When the reaction Ru(CH3)Cp(CO)2* → Ru(CH3)Cp(CO)* + CO* on Ru(0001) precovered with 6.3 CH3 per nm² (1.59 nm² cell) is calculated with optB88-vdW//rev-vdW-DF2 (remark: the same calculation in rev-vdW-DF2 missed its lab check on clean surfaces' barriers; the layer rearranges into a higher form than its reference, and a lower one may exist; the search may have missed a lower arrangement of the layer), the ETS − EIS, with the adsorbed reactant as initial state is 0.23 eV and the TS energy shift, covered minus clean surface, gas-referenced is 1.43 eV.

When the reaction MoO2(acac)2* → MoO2(CH3C(O)CC(CH3)O)(acac)* + H* on Mo(110) precovered with 5.7 CH3 per nm² (1.75 nm² cell, acac: acetylacetonate) is calculated with r²SCAN+rVV10//rev-vdW-DF2 (remark: the same calculation in rev-vdW-DF2 missed its lab check on clean surfaces' barriers), the ETS − EIS, with the adsorbed reactant as initial state is 0.65 eV, the transition-state energy referenced to the vapor-phase reactant is -3.69 eV and the TS energy shift, covered minus clean surface, gas-referenced is 2.30 eV.

We ran RPBE//rev-vdW-DF2 on the Ir(111) surface step CH3CH2OH(a) → CH3CHOH(a) + H(a) (1.9 MeCp/nm² preadsorbed) (supercell area of 1.61 nm²) (remark: the reactant is unbound in this method, so this means little) and found that its ETS − EIS, with the adsorbed reactant as initial state is 0.71 eV.

When the reaction AlI3* → AlI2* + I* on Al/Ni-terminated NiAl(110) precovered with 2.4 dmap per nm² (1.64 nm² cell, dmap: 1-dimethylamino-2-propoxide) is calculated with RPBE//rev-vdW-DF2 (remark: it may split as it lands; the layer has a lower arrangement that the search missed; the saddle has no imaginary mode on a rigid slab; the reactant is unbound in this method, so this means little), the ETS − EIS, with the adsorbed reactant as initial state is 0.34 eV.

When the elementary step CH3CHCH2* + * → CH3CHCH* + H* on Rh(100) is calculated with r²SCAN+rVV10//rev-vdW-DF2 (remark: the same calculation in rev-vdW-DF2 missed its lab check), the ETS − EIS, with the adsorbed reactant as initial state is 0.29 eV and the transition-state energy referenced to the vapor-phase reactant is -1.42 eV.

When SiHCl3* → SiHCl2* + Cl* on Ni/Si-terminated NiSi(111) with 2.6 preadsorbed PF3 per nm² (supercell area of 1.16 nm²) is calculated with r²SCAN+rVV10//rev-vdW-DF2 (remark: the same calculation in rev-vdW-DF2 missed its lab check on clean surfaces' barriers; the layer rearranges into a higher form than its reference, and a lower one may exist; the saddle is mainly another motion than the bond's breaking), the ETS − EIS, with the adsorbed reactant as initial state is 0.63 eV, the reverse Ea relative to isolated adsorbed products is 2.24 eV and the transition-state energy referenced to the vapor-phase reactant is 0.23 eV.

When the reaction Al(C2H5)F2* → Al(C2H5)F* + F* on Al-terminated D023-ZrAl3(110) is calculated with rev-vdW-DF2 (remark: this method missed its lab check), the ETS − EIS, with the adsorbed reactant as initial state is 0.45 eV and the transition-state energy referenced to the vapor-phase reactant is -1.62 eV.

When the reaction SiH3CH3* → CH3* + SiH3* on Si-terminated C54-TiSi2(111) precovered with 10.3 Cl per nm² (1.36 nm² cell) is calculated with rev-vdW-DF2 (remark: this method missed its lab check on clean surfaces' barriers; the surface itself rearranges; the layer rearranges into a lower form than its reference; the layer has a lower arrangement that the search missed; the barrier may be too high, as the path starts above the reactants' lowest state; counts from the reactant's rearranged layer; the top may be too high, as its layer is in a higher form than the reactant's; may include a further rebuilding of the surface), the ETS − EIS, with the adsorbed reactant as initial state is 2.73 eV.

We ran rev-vdW-DF2 on H atom transfer from adsorbed CH3CH2CH2CH2 to the Al-terminated Ni2Al3(10-11) surface, leaving CH3CH2CH2CH* (remark: this method missed its lab check) and found that its ETS − EIS, with the adsorbed reactant as initial state is 1.39 eV.

When the reaction Cu(hfac)(vtms)* → Cu(hfac)* + vtms* on Al-terminated θ-CuAl2(001) precovered with 21.9 Cu per nm² (1.83 nm² cell, hfac: hexafluoroacetylacetonate, vtms: vinyltrimethylsilane, SiC5H12) is calculated with rev-vdW-DF2 (remark: this method missed its lab check on clean surfaces' barriers; the surface itself rearranges; the layer rearranges into a lower form than its reference; it may split as it lands; counts from the reactant's rearranged layer; the layer is metastable), the ETS − EIS, with the adsorbed reactant as initial state is 0.20 eV.

We ran r²SCAN+rVV10//rev-vdW-DF2 on the reaction Al(N(CH3)2)(hfac)* → Al(N(CH3)2)* + hfac* on Al/Cu-terminated η2-CuAl(001) (axes b < c < a) (hfac: hexafluoroacetylacetonate) (remark: the same calculation in rev-vdW-DF2 missed its lab check; the barrier may be too low, as DFT didn't follow the whole path) and found that its ETS − EIS, with the adsorbed reactant as initial state is 1.89 eV.